{"formula": "RbBeCl3", "sg": "Cmc21", "case": "+1.6% uniaxial strain along [001]", "xc": "PET-OMat-S (machine-learned potential)", "energy relative to the unstrained cell [meV/atom]": 0.578, "uniaxial stress, positive in tension [GPa]": 0.394}